ordered KMgSb₀.₅As₀.₅ [C2/c, no. 15], S incorporated on the As sublattice, 1 in 4 by r2SCAN (remark: doubtful) → substitution energy 0.19 eV
MgCd3ZnTe5 [R3m] by SevenNet-0 (machine-learned potential) → elastic constant C44 9.78 GPa, Poisson's ratio (Hill average) 0.360, longitudinal speed of sound in a polycrystal 3.150 km/s, transverse speed of sound in a polycrystal 1.474 km/s, elastic Debye temperature 151.6 K
ordered Sr₁.₅Ca₁.₅Hg₂ [Amm2, no. 38] by rSCAN → density of states within about 0.4 eV of the Fermi level 0.792 states/eV per atom
NiPtSi₂ (010) surface [Pmc2₁, no. 26], 5.8 Å film by PBEsol → mean distance to the nearest neighbour 2.299 Å, distance between the film's outermost nuclei 4.506 Å, shortest distance between two atoms 2.273 Å